DFT results

Formula; System; Theory; Remark; Result
amorphous InGaZnO4; Ga atom (bonded to 4 O at 1.83 to 1.90 Å), no defects, quench #1; HSE06 on r2SCAN geometries; "such values missed their lab check; a learned potential made the glass"; quadrupole coupling C_Q of ⁷¹Ga -16.5 MHz
amorphous In-Ga-Zn-O (In:Ga:Zn = 1:2:1); "Ga atom (bonded to 5 O; to 4 O without the defect; 3.62 Å from the defect) at an O vacancy (charge +2; the missing O was bonded to 3 Ga; nearest metals Ga at 2.5 Å, Ga at 2.6 Å, Ga at 2.8 Å, Zn at 3.5 Å and Ga at 3.6 Å)"; LAK on r2SCAN geometries; "such values missed their lab check; a learned potential made the glass; includes a lasting rearrangement of the glass"; quadrupole coupling C_Q of ⁷¹Ga -15.1 MHz
amorphous Ga2O3; "Ga atom (bonded to 4 O; 3.35 Å from the defect) at an O vacancy holding two H (charge +2; as one H on metal and a hydroxyl; the missing O was bonded to 4 Ga; nearest metals Ga at 1.8 Å, Ga at 2.1 Å, Ga at 2.2 Å, Ga at 2.4 Å and Ga at 3.3 Å)"; LAK on r2SCAN geometries; "such values missed their lab check; a learned potential made the glass"; quadrupole coupling C_Q of ⁷¹Ga 21.7 MHz
a-In-Ga-O (cation ratio In:Ga = 1:1); "Ga atom (bonded to 4 O; 3.69 Å from the defect) at an O vacancy holding one H (charge +1; as H on metal; the missing O was bonded to 3 In; nearest metals In at 2.0 Å, In at 2.1 Å, In at 2.5 Å, Ga at 3.2 Å and In at 3.5 Å)"; LAK on r2SCAN geometries; "such values missed their lab check; a learned potential made the glass"; quadrupole coupling C_Q of ⁷¹Ga 21.0 MHz
a-Ga-Zn-O (cation ratio Ga:Zn = 1:1); Ga atom (bonded to 4 O at 1.84 to 1.98 Å), no defects, quench #2; LAK on r2SCAN geometries; "such values missed their lab check; a learned potential made the glass"; quadrupole coupling C_Q of ⁷¹Ga 24.9 MHz
amorphous In-Ga-Zn-O (In:Ga:Zn = 1:3:2); "Ga atom (bonded to 4 O; 3.68 Å from the defect) at an O vacancy (charge +2; the missing O was bonded to 2 In, 1 Ga and 1 Zn; nearest metals In at 2.1 Å, Ga at 2.2 Å, Zn at 2.5 Å, Zn at 3.6 Å and In at 3.6 Å)"; HSE06 on r2SCAN geometries; "such values missed their lab check; a learned potential made the glass"; quadrupole coupling C_Q of ⁷¹Ga 8.8 MHz
a-In-Ga-O (cation ratio In:Ga = 1:2); "Ga atom (bonded to 5 O; 3.97 Å from the defect) at an O vacancy holding two H (charge 0; as two H on metals; the missing O was bonded to 4 Ga; nearest metals Ga at 1.6 Å, Ga at 2.1 Å, Ga at 2.3 Å, Ga at 2.3 Å and Ga at 3.2 Å)"; LAK on r2SCAN geometries; "such values missed their lab check; a learned potential made the glass"; quadrupole coupling C_Q of ⁷¹Ga -18.5 MHz
amorphous In-Ga-Zn-O (In:Ga:Zn = 4:2:3); "Ga atom (bonded to 5 O; 3.36 Å from the defect) at an O vacancy holding one H (charge -1; as H on metal; the missing O was bonded to 3 In and 1 Zn; nearest metals In at 2.2 Å, In at 2.2 Å, Zn at 2.3 Å, In at 2.3 Å and Ga at 3.2 Å)"; r²SCAN; "such values missed their lab check; a learned potential made the glass; it may ionize in a larger cell; metals trap two of the electrons, and in HSE06 such forms are almost never as stable as charge +1"; "quadrupole coupling C_Q of ⁷¹Ga 11.3 MHz; field-gradient asymmetry η 0.36"
amorphous In-Ga-Zn oxide (In:Ga:Zn = 3:1:2); "Ga atom (bonded to 4 O; 3.80 Å from the defect) at an O vacancy holding one H (charge +1; as H on metal; the missing O was bonded to 2 In and 1 Ga; nearest metals In at 2.0 Å, In at 2.4 Å, Ga at 2.4 Å, Ga at 3.2 Å and Zn at 3.5 Å)"; HSE06 on r2SCAN geometries; "such values missed their lab check; a learned potential made the glass"; quadrupole coupling C_Q of ⁷¹Ga 23.4 MHz
amorphous In-Ga-Zn-O (In:Ga:Zn = 2:2:1); Ga atom (bonded to 4 O at 1.83 to 1.87 Å), no defects, quench #7; r²SCAN; "such values missed their lab check; a learned potential made the glass"; "quadrupole coupling C_Q of ⁷¹Ga -7.8 MHz; field-gradient asymmetry η 0.67"